[r²SCAN+rVV10] free-standing Hf0.5Zr0.5O2 slab (parent phase: monoclinic P21/c, orientation: (010), cation layers: 6), Hf and Zr in alternate planes, in-plane lattice relaxed, with areas as cut, bare (remark: not checked against measurements; the k-mesh can miss a band edge): electron affinity (from the bulk band edge, face with the higher vacuum level) = 3.89 eV, electron affinity (from the bulk band edge, face with the lower vacuum level) = 3.86 eV
[one-shot HSE06 on r²SCAN+rVV10 orbitals and geometries] free-standing ZrO2 slab (parent phase: monoclinic P21/c, orientation: (011), cation layers: 8), with 3 × (O replaced by 2 F) on each face per 38 Å² cell (remark: not checked against measurements; the k-mesh can miss a band edge): electron affinity (from the bulk band edge, mean of both faces) = 5.06 eV
[one-shot HSE06 on r²SCAN+rVV10 orbitals and geometries] unsupported 8-cation-layer (110) slab cleaved from ferroelectric o-HfO2 (Pca21), polar axis c, with 4 H2O taken up on each face per 36 Å² cell (remark: not checked against measurements; some molecules are loosely bound and turn easily; sensitive to the arrangement of H; the k-mesh can miss a band edge): electron affinity (from the bulk band edge, mean of both faces) = 1.24 eV